r²SCAN+rVV10 on r²SCAN geometries gives a-SiO2 of ordinary density, built by bond switching, containing one interstitial Mo atom (mean over cells' lowest sites) (remark: not checked against measurements; the glass is a bond-switching model) a (+2/+1) defect level above the top of the valence band of 2.38 eV and a (+1/0) defect level above the top of the valence band of 3.74 eV. rev-vdW-DF2 gives the reaction Cu(Cp)* → Cu* + (Cp)* on Al/Cu-terminated θ-CuAl2(101) (remark: the saddle has no imaginary mode on a rigid slab; the surface itself rearranges) a r(Cu···C) of the scissile bond in the transition structure of 3.09 angstrom, a net atomic Bader charges summed over the adsorbate in the transition state of -1.52 e and a ZPE correction to the forward barrier of 0.00 eV. r²SCAN+rVV10 predicts that the etch step (*O)3Si(NH2) + HCl(g) → (*O)2SiCl(NH2) + *OH (HCl breaking the Si-O back bond) on low-cristobalite SiO2(101) with 4.9 NH2 per square nanometre (1.63 nm² cell) (remark: not checked against measurements; a proton is already shared or passed in the adsorbed state; the surface is metastable, as it has a lower form) has an E_ads = E(surface + reactant) − E(surface) − E(reactant) of -0.78 eV. r²SCAN gives In on Ni's site in Ni2Al3 (P-3m1) a QTAIM atomic charge q(In) of -1.33 e, a local magnetic moment on In of 0 μB, a relaxation volume of 15.6 Å3, a closest In-Al contact of 2.55 angstrom and a closest In-Ni contact of 2.72 angstrom. rev-vdW-DF2 predicts that O2* dissociation to 2 O* on Cp/Ir(211) at 1.6 Cp/nm² (1.82 nm² cell) has a d(O–O) at the saddle point for the bond being cleaved of 1.52 angstrom, a magnitude of the imaginary frequency at the transition state in the rigid-slab approximation of 262 cm-1, a net atomic Bader charges summed over the adsorbate in the transition state of -0.83 e and a ZPE correction to the forward barrier of -0.02 eV. harmonic transition-state theory on r²SCAN+rVV10//rev-vdW-DF2 gives the reaction Si3H8* → SiH3SiH2* + SiH3* on Si-terminated C54-TiSi2(111) precovered with 10.3 CH3 per nm² (1.36 nm² cell) (remark: the same calculation in rev-vdW-DF2 missed its lab check on clean surfaces' barriers; the layer has a lower arrangement that the search missed; the surface itself rearranges; may include a further rebuilding of the surface; only an estimate, as no saddle converged) a log₁₀ of the reaction probability per gas-surface collision at 300 °C, without blocking by the layer of -26.6. r²SCAN gives the substitutional Ag-P pair (both on Cu sites) in cubic Cu (Fm-3m, no. 225) (108-site supercell) a d(Ag–P) in the lowest-energy structure found of 3.61 angstrom. r²SCAN + T-matrix and Boltzmann transport predicts that a Ta-on-C substitution in 4H-SiC (P6_3mc, no. 186) (4H polytype, quasi-cubic (k) C site, charge +3, Ta relaxed off the site, like an interstitial beside a vacancy, no free-carrier scattering, averaged over directions) (remark: this method missed its lab check on dopants that give free carriers; the defect's scattering is probably a little low) has a κL at room temperature with 1 × 10¹⁷ defects/cm³ of 420 W m-1 K-1, a lattice component of the thermal conductivity at room temperature with 1 × 10¹⁸ defects per cm³ of 372 W m-1 K-1, a κph (T = 300 K, n_def = 1 × 10¹⁹ cm⁻³) of 241 W m-1 K-1 and a κph (T = 300 K, N_def = 1 × 10²⁰ cm⁻³) of 93.6 W m-1 K-1. r²SCAN gives Hf0.5Zr0.5O2:(Gd,F) in the polar Pca2₁ phase, 12.5% cation-site Gd and 6.25% anion-site F (stress-free, one quasi-random Hf14Zr14Gd4O60F4 cell, uniform polarization reversal with the polar and spacer layers swapping roles) (remark: not checked against measurements) an energy barrier to polarisation reversal, ΔEb of 75.0 meV per formula unit, a ΔE between final and initial polarization states, E_final − E_initial, with dopants kept on their original sites of 54.4 meV per formula unit and a spontaneous polarization Ps (half the switched charge along c) of 46.0 μC/cm². r²SCAN with semicore states gives an O atom (bonded to 3 Ga at 1.84 to 2.02 Å) in amorphous In-Ga oxide (In:Ga = 1:5) (defect-free, quenched sample 7) (remark: such values missed their lab check; a learned potential made the glass) a ¹⁷O QCC (C_Q) of 4.68 MHz. r²SCAN-D4//ωB97X-D3(BJ) gives gaseous GeCl3(hfac) (name: trichloro(hexafluoroacetylacetonato)germane) (remark: not checked against measurements) a vertical ionization potential of 10.08 eV, an AIE of 9.67 eV, an electron affinity (vertical) of 1.82 eV, an EA_adiab of 3.04 eV and an anion VDE of 3.52 eV. HSE06 on r²SCAN geometries gives an O atom (neighbours Ga at 1.81 Å (which has 4 O), Ga at 1.82 Å (4 O), Ga at 1.92 Å (3 O); 3.01 Å from the defect) at an O vacancy (charge 0; the missing O was bonded to 3 Ga; nearest metals Ga at 1.6 Å, Ga at 1.6 Å, Ga at 2.7 Å, Ga at 3.1 Å and Ga at 3.6 Å) in amorphous Ga2O3 (a-Ga2O3) (remark: such values missed their lab check; a learned potential made the glass) a ¹⁷O QCC (C_Q) of 5.64 MHz and a ηQ of 0.13. rev-vdW-DF2 predicts that the reaction Ru(acac)2(CO)2* → Ru(CH3C(O)CC(CH3)O)(acac)(CO)2* + H* on Al-terminated RuAl(100) precovered with 4.3 C2H5 per nm² (1.61 nm² cell, acac: acetylacetonate) (remark: this method missed its lab check on clean surfaces' barriers; any barrier to entering the layer is left out) has an ETS relative to the gas-phase reactant of -1.17 eV. rev-vdW-DF2 predicts that solid Cr(C11H11)2 (C11H11 has SMILES Cc1ccc(C)[c-]2cccc12) (molecular crystal, space group Cc, 4 formula units per primitive cell) has a mean r(Cr–C) of 2.159 angstrom, a minimum intermolecular C–H distance of 2.49 angstrom, a closest intermolecular H···H contact of 2.11 angstrom, a closest intermolecular C···C contact of 3.47 angstrom and a minimum intermolecular Cr–C distance of 4.12 angstrom. LDA predicts that perovskite-phase KNbO3 ((110) film at 0% biaxial strain, space group R3m, pseudocubic axes a ≤ b, single domain at 0 K and fixed strain) (remark: the same calculation in r2SCAN+rVV10 missed its lab check; the cell is polar, so this may be a frozen ferroelectric's response; one mode may be slightly unstable) has a min. principal dielectric constant (static) of 48.9, a middle principal value of the diagonalised static permittivity tensor of 86.2 and a largest principal zero-frequency dielectric constant of 86.8. r²SCAN + harmonic transition-state theory predicts that O_i migration in hexagonal TaSi2 (P6_222, no. 180) (in the slowest direction, along [001]) (remark: not checked against measurements; reaching this path from the most stable site may cost more) has a log₁₀[D(100 °C)/(m² s⁻¹)] of -15.8, a log₁₀[D(400 °C)/(m² s⁻¹)] of -11.7, a log₁₀[D(800 °C)/(m² s⁻¹)] of -9.9, a diffusion activation energy Q (from the slope of the Arrhenius plot at 400 °C) of 0.67 eV and a common logarithm of the diffusion frequency factor D₀ in m²/s at 400 °C of -6.7. PBEsol on r²SCAN+rVV10 geometries gives a shorted capacitor of polar (Pca21) ZrO2 (001) between Mo(110) electrodes (8 cation planes thick, bcc Mo strained to fit the film, abrupt single-domain model, polarization counted from cubic fluorite, with 1/2 O removed for each outermost cation at its top interface, polarized away from the top interface) (remark: not checked against measurements) a change in electron barrier height at the top interface relative to the stoichiometric interface of -0.06 eV. r²SCAN+rVV10 predicts that a shorted MIM capacitor with a wurtzite GaN(0001) layer and SrVO3(001) electrodes (SrO termination) (8 cation planes thick, cubic perovskite SrVO3 strained to fit the film, abrupt single-domain model) (remark: not checked against measurements; an electrode reconstructed; carriers spilled into the film in r2SCAN+rVV10, so barriers and fields reflect a pinned band edge, not the interface) has an out-of-plane polarization ratio P_mid-film/P_bulk of 94 %. optB88-vdW//rev-vdW-DF2 gives CH3OH* → CH3O* + H* on acac-precovered Ru(0001) (2.5 acac/nm²) (1.59 nm² cell, acac: acetylacetonate) (remark: not checked against measurements) a ΔE_rxn (species adsorbed separately) of -0.53 eV. LDA gives tin-doped Hf0.5Zr0.5O2 in the polar Pca2_1 phase, Sn on 6.25% of cation sites ((111) film at -2% biaxial strain, one quasi-random Hf15Zr15Sn2O64 cell, uniform polarization reversal with the polar and spacer layers swapping roles) (remark: not checked against measurements) an energy barrier to polarisation reversal, ΔEb of 45.2 meV per formula unit, a ΔE between final and initial polarization states, E_final − E_initial, with dopants kept on their original sites of -0.3 meV per formula unit and a spontaneous polarization Ps (half the switched charge along c) of 59.5 μC/cm². RPBE//r²SCAN+rVV10 predicts that the initially bare monoclinic ZrO2 (-111) surface at a HF coverage of 3.0 nm⁻² (1.33 nm² cell) (remark: a rebuilt layer, which a real surface needn't reach) has a shift of the vacuum level from the unmodified surface, relative to the potential deep in the slab of -0.18 eV. optB88-vdW//rev-vdW-DF2 predicts that NiCl2 adsorbed on Si-terminated NiSi2(111) precovered with 6.1 I per nm² (1.15 nm² cell) (remark: the same calculation in rev-vdW-DF2 missed its lab check on clean surfaces; a bond is so stretched that an adsorbate may be little more than its pieces) has an adsorption energy (negative values indicate binding) of -2.93 eV. LAK ΔSCF on r²SCAN geometries predicts that an O atom (neighbours Ga at 1.87 Å (which has 4 O), Zn at 2.03 Å (4 O), In at 2.06 Å (3 O), Zn at 2.17 Å (4 O); 3.27 Å from the defect) at an O vacancy (charge +2; the missing O was bonded to 2 In and 2 Zn; nearest metals In at 2.4 Å, In at 2.4 Å, Zn at 2.6 Å, Zn at 3.4 Å and Zn at 3.5 Å) in amorphous InGaZnO_x (In/Ga/Zn molar ratio 2/1/3) (remark: not checked against measurements; a learned potential made the glass; without the cell's charged background, about 0.2 eV higher per unit of positive charge) has an O 1s core-level binding energy shift relative to the O average in the defect-free film of 1.16 eV. r²SCAN gives a missing oxygen atom near the interface of o-Hf0.5Zr0.5O2(100) on a-Al2O3 (1.9 Å into the amorphous Al2O3 from interface 2, at a site bonded to 3 Al) (remark: one site in one model; not converged with the cell's size; a lower structure may be missing; the same calculation in HSE06 missed its lab check) a disproportionation energy U_eff for 2 D^q → D^(q+1) + D^(q−1), q = +1 of -1.35 eV.